DFT results

formula  space group  case  theory  remark  formation energy [eV]
LaPtSb  No. 186  neutral V_La center, 24 atoms per supercell, pure elements as reference  DFT-LDA  doubtful: it includes the strain energy of another functional's geometry  4.67
Ru2PtAg  Cm  neutral Ru-on-Pt antisite, 36-atom cell, from the pure elements  HSE06 hybrid DFT  doubtful: it includes the strain energy of another functional's geometry  0.80
LaScC  No. 59  neutral Sc_i center, 36 atoms per supercell, pure elements as reference  r2SCAN+SOC  doubtful: it includes the strain energy of another functional's geometry  1.16
Ti4ZnN2  No. 63  neutral Zn_Ti center (14-fold site), 42 atoms per supercell, pure elements as reference  r2SCAN meta-GGA  -  2.09